solid Ca(C14H23)2(thf) (C14H23 has SMILES CC(C)c1cc(C(C)C)c(C(C)C)[cH-]1), molecular crystal, space group C2/c, 2 formula units per primitive cell, hypothetical packing copied from the Sr analogue
functional: rev-vdW-DF2
remark: this method missed its lab check on differences between like compounds; melting and decomposition are ignored; this method overstates metal-organics' vapor pressures, on average over tenfold; this functional's sublimation energies depend on the pseudopotentials
log10(p_vap/Pa) at 25 °C: -11.0
log10(p_vap/Pa) at 200 °C: 0.1
log10(p_vap/Pa) at 250 °C: 1.8
log10(p_vap/Pa) at 300 °C: 3.3
solid–vapour equilibrium temperature at 1 Torr: 533 K

Al(Me-amd)I adsorbed on Al-terminated Ni2Al3(10-11), Me-amd: N,N'-dimethylacetamidinate
functional: r2SCAN+rVV10//rev-vdW-DF2
remark: the same calculation in rev-vdW-DF2 missed its lab check
formation energy referenced to solid Al and gas-phase CH4, NH3, HI and H2: 0.38 eV

beta-carborundum, Mo interstitial defect, in the growth that favours it most, with chemical potentials relative to the elements of -0.3 eV for Mo
functional: r2SCAN with HSE06 band edges
remark: a lower state may be missing; not checked against measurements
E_form at the VBM (q = -1): 12.80 eV

reaction 2 Mo(C6H6)2(g) + 1/2 (CH3)2NNH2(g) → Mo2N(s) + 4 C6H6(g) + CH4(g)
functional: RPBE//rev-vdW-DF2
remark: this method missed its lab check, putting depositions too far uphill
electronic energy change of the reaction, ΔE: -5.25 eV
free energy of reaction, ΔG_r, at 200 °C and a partial pressure of 1 bar for each gas: -7.20 eV
free energy of reaction, ΔG_r, at 300 °C and a partial pressure of 1 bar for each gas: -7.59 eV
free energy of reaction, ΔG_r, at 400 °C and a partial pressure of 1 bar for each gas: -7.97 eV

MoO2Cl2* → MoO2Cl* + Cl* on Mo(110) precovered with 3.6 C2H5/nm², 1.12 nm² cell
functional: rev-vdW-DF2
remark: this method missed its lab check on clean surfaces' barriers; the layer rearranges into a higher form than its reference, and a lower one may exist; it may split as it lands; no saddle, and the path may rise further
barrier along the proposed path, relative to the adsorbed reactant: 0.28 eV

baddeleyite (zirconium(IV) oxide), Ge–N defect pair (Ge_Zr–N_O), charge 0, spin 1/2, on the O site with 3 Zr at a mean 2.09 Å, about C1 symmetry, nucleus: Zr with 6 O at 2.03 to 2.27 Å and 1 N at 2.28 Å, 2.28 Å from the atom with the most spin
functional: DD-PBE0 on HSE06 geometries
remark: this charge is never the stable one
quadrupolar coupling constant of ⁹¹Zr: 26.5 MHz
N↑ − N↓ in the atom's Voronoi cell: -0.004 electrons

monoclinic hafnium(IV) oxide in P21/c, #14, In–Ta defect pair (In_Hf–Ta_Hf), charge 0, atom: Ta with 7 O at 1.93 to 2.22 Å, part of the defect
functional: DFT-r2SCAN
ground-state q_Bader(Ta): 2.93 e

CaF2 in Fm-3m, interstitial Zn, in the lowest form on its migration path
functional: DFT-r2SCAN
remark: not checked against measurements
principal value of the isotropic elastic dipole tensor, P, for q = 0 (positive = expansive): 12.3 eV